crystal & space group & case & functional & remark & result \\
\hline
β-Si3N4(0001) with 6.0 NH2 and 6.0 NH per nm² & - & surface N atom (bonded to H and Si, and to Si of the adsorbate; accepting an H bond from N, donating an H bond to N; 0.1 Å above the adsorbate-free surface's top heavy atom) beside the adsorbed product of the step N-H* + SiMe2(NMe2)2 → N-SiMe(NMe2)2* + CH4, coverage 0.67 per nm² & r2SCAN on r2SCAN+rVV10 geometries & the product may have lower forms & ground-state partial charge on N from Bader analysis -2.01 e; atoms-in-molecules (AIM) charge on N with the core vacancy present and its charge counted -1.58 e \\
α-cristobalite SiO2(101) with 4.9 single silanols per nm² & - & N atom (in C5H9N2, which has no bond to the surface; bonded to 3 C; one of 2 alike) of reacted 1,3-dimethylimidazol-2-ylidene (turned into C5H9N2 (with H from the slab, with no bond to the surface)), coverage 0.61 per nm² & r2SCAN on r2SCAN+rVV10 geometries & other products may be lower & ground-state partial charge on N from Bader analysis -1.33 e; atoms-in-molecules (AIM) charge on N with the core vacancy present and its charge counted -1.20 e; Bader electron gain ΔN of the adsorbate in response to core ionization (overestimates the transferred charge) 0.11; max–min spread in initial-state N 1s chemical shifts among like atoms 0.08 eV \\
bare TiN(100) & - & surface N atom (bonded to 5 Ti, and to Ru of the adsorbate; 0.1 Å below the adsorbate-free surface's top heavy atom) beside intact adsorbed (benzene)(1,3-cyclohexadiene)ruthenium, coverage 0.86 per nm² & r2SCAN on r2SCAN+rVV10 geometries & partly dissociated, with a bond stretched by over 18% & ground-state partial charge on N from Bader analysis -1.67 e; atoms-in-molecules (AIM) charge on N with the core vacancy present and its charge counted -1.43 e \\
bare W(110) slab & - & N atom (in C2H6N; bonded to 2 C, and to 2 W of the surface; one of 2 alike) of reacted Sn(NMe2)4 (split into C4H12N2Sn (on W) and 2 × C2H6N (on W)), adsorption density 0.88 nm⁻² & r2SCAN on r2SCAN+rVV10 geometries & other products may be lower & ground-state partial charge on N from Bader analysis -1.23 e; atoms-in-molecules (AIM) charge on N with the core vacancy present and its charge counted -1.20 e; Bader electron gain ΔN of the adsorbate in response to core ionization (overestimates the transferred charge) 0.62 \\
wurtzite aluminum nitride & P6$_3$mc, No. 186 & B-on-Al substitution neighboring a Si-on-Al substitution, charge +1, atom: N with 1 Si at 1.72 Å and 2 Al at 1.88 to 1.89 Å, 1.7 Å from the defect & r²SCAN & - & ground-state q$_{Bader}$(N) -2.27 e; change in N Bader charge relative to the perfect crystal 0.13 e \\
Mo(110), with half a layer of O in threefold hollows (2×1) & - & N atom (bonded to 2 C and Hf) of intact adsorbed HfCp(NMe2)3, coverage 0.89 per nm² & r2SCAN on r2SCAN+rVV10 geometries & at best metastable, as a reacted form is lower & ground-state partial charge on N from Bader analysis -1.26 e \\
silicon (100) surface (2×1) whose dimers each carry one hydrogen atom and one OH group, with all the groups on the same side of the row & - & N atom (in N2, which has no bond to the surface; bonded to N; one of 2 alike) of reacted N2O (split into N2 (with no bond to the surface) and O (on Si)), adsorption density 0.85 nm⁻² & r2SCAN on r2SCAN+rVV10 geometries & other products may be lower; less sure, as electrons probably drifted into a level that the hole pulls down; a charge-transfer final state, so the main line may lie higher & atoms-in-molecules (AIM) charge on N with the core vacancy present and its charge counted -0.58 e; Bader electron gain ΔN of the adsorbate in response to core ionization (overestimates the transferred charge) 0.68 \\
sinoite (disilicon dinitride oxide) & - & Ge-on-Si substitution, charge 0, atom: N with 2 Si at 1.72 Å and 1 Ge at 1.81 Å, 1.8 Å from the defect & r²SCAN & - & ground-state q$_{Bader}$(N) -2.09 e; change in N Bader charge relative to the perfect crystal 0.24 e \\
clean GaN(10$\bar{1}$0) surface & - & surface N atom (bonded to 3 Ga, and to Si of the adsorbate; 0.1 Å above the adsorbate-free surface's top heavy atom) beside reacted SiH2Cl2 (split into ClH2Si (on Ga and N) and Cl (on Ga)), adsorption density 1.01 nm⁻² & r2SCAN on r2SCAN+rVV10 geometries & other products may be lower & ground-state partial charge on N from Bader analysis -1.88 e; atoms-in-molecules (AIM) charge on N with the core vacancy present and its charge counted -1.51 e \\
bare Ru(0001) slab & - & N atom (bonded to 2 H and C, and to Ru of the surface) of intact adsorbed tBuNH2, adsorption density 0.99 nm⁻² & r2SCAN on r2SCAN+rVV10 geometries & - & ground-state partial charge on N from Bader analysis -1.17 e; atoms-in-molecules (AIM) charge on N with the core vacancy present and its charge counted -1.27 e; Bader electron gain ΔN of the adsorbate in response to core ionization (overestimates the transferred charge) 0.49 \\
hydroxylated ($\bar{1}$11) surface of monoclinic HfO$_2$ with 2.3 terminal and 2.3 bridging OH groups per nm² & - & N atom (bonded to 2 H and N, and to Hf of the surface; donating an H bond to O) of intact adsorbed N2H4, adsorption density 0.76 nm⁻² & r2SCAN on r2SCAN+rVV10 geometries & - & ground-state partial charge on N from Bader analysis -0.91 e; atoms-in-molecules (AIM) charge on N with the core vacancy present and its charge counted -1.01 e; Bader electron gain ΔN of the adsorbate in response to core ionization (overestimates the transferred charge) 0.20 \\
bare (010) surface of NiSi (space group Pnma, b < a and b < c) & - & N atom (in C6H18N3Si; bonded to 2 C and Si; N-C 1.45 Å, N-Si 1.72 Å) of reacted SiH(NMe2)3 (split into C6H18N3Si (on Si) and H (on Ni)), adsorption density 0.89 nm⁻² & r2SCAN on r2SCAN+rVV10 geometries & the thin slab distorts; the surface is metastable, as it has a lower form; other products may be lower; the hole is probably overscreened in this small cell & atoms-in-molecules (AIM) charge on N with the core vacancy present and its charge counted -1.32 e; Bader electron gain ΔN of the adsorbate in response to core ionization (overestimates the transferred charge) 0.63 \\
bare Ge(100), with buckled dimers (p(2×2)) & - & N atom (in N2, which has no bond to the surface; bonded to N; one of 2 alike) of reacted N2O (split into N2 (with no bond to the surface) and O (on Ge)), coverage 0.78 per nm² & r2SCAN on r2SCAN+rVV10 geometries & other products may be lower & ground-state partial charge on N from Bader analysis -0.28 e \\
HfO$_2$ (amorphous) contacted on both sides by TiN(001) & - & N atom (bonded to 6 Ti at 2.11 to 2.13 Å; 4.2 Å into the electrode from the electrode's outer plane) in a stack & r²SCAN & one small model of the interface; the stack has a lower, rebuilt form & Bader partial charge q of nitrogen (ground state) -1.82 e \\
bare Ir(111) slab & - & N atom (bonded to 2 C and Si; one of 3 alike) of intact adsorbed SiH(NMe2)3, adsorption density 0.98 nm⁻² & r2SCAN on r2SCAN+rVV10 geometries & at best metastable, as a reacted form is lower & ground-state partial charge on N from Bader analysis -1.58 e; atoms-in-molecules (AIM) charge on N with the core vacancy present and its charge counted -1.34 e; Bader electron gain ΔN of the adsorbate in response to core ionization (overestimates the transferred charge) 0.47 \\